I in place of one Si atom 4.5 Å below the Si-terminated hexagonal MoSi2(10-11) surface by rev-vdW-DF2 -> vertical offset of I above the highest atoms of the clean substrate -4.45 Å, deviation of the iodine atom from the regular lattice position 0.11 Å, nearest-neighbor I–Mo distance 2.62 Å, nearest-neighbor I–Si distance 2.78 Å, AIM atomic charge q_I -0.32 e, maximum host-atom displacement 0.46 Å
iodine incorporated at one Sc lattice site 2.6 Å beneath the ScSi(010) surface (Sc-terminated), axis convention c < a < b by rev-vdW-DF2 -> vertical offset of I above the highest atoms of the clean substrate -3.26 Å, deviation of the iodine atom from the regular lattice position 0.63 Å, nearest-neighbor I–Si distance 2.57 Å, nearest-neighbor I–Sc distance 3.05 Å, AIM atomic charge q_I -0.62 e, maximum host-atom displacement 0.44 Å